| crystal | symmetry | case | theory | remark | surface formation energy [J/m^2] |
|---|---|---|---|---|---|
| (11-20)-oriented CdBaOPo surface | P6_3mc | t_film = 4.5 Å | r2SCAN meta-GGA | - | 0.31 |
| (001)-oriented Ni4YAs2 surface | P4_2/mnm | t_film = 5.6 Å | r2SCAN meta-GGA | - | 1.65 |
| (10-10)-oriented GaCo3Fe2 surface | P-3m1 | t_film = 3.4 Å | r²SCAN+rVV10 | doubtful: it includes the strain energy of another functional's geometry | 2.85 |
| CaPd2In7 | I4/mmm | (100) surface, 6.9 Å film | r²SCAN+SOC | doubtful: it includes the strain energy of another functional's geometry | 0.78 |
| (100)-oriented ordered SrZr0.5Ti0.5O3 surface | I4/m | t_film = 5.6 Å | rigid-ion Morse (force field) | - | 1.52 |
| (100)-oriented Ruddlesden-Popper SnBa2O4 surface | - | t_film = 4.2 Å | r2SCAN meta-GGA | - | 0.85 |
| Ir3Ni | P-6m2 | (11-20) surface, 8.1 Å film | MACE-MPA-0 (machine-learned potential) | - | 2.62 |
| (110)-oriented CrW3V4 surface | P4/mmm | t_film = 8.5 Å | r2SCAN meta-GGA | - | 3.07 |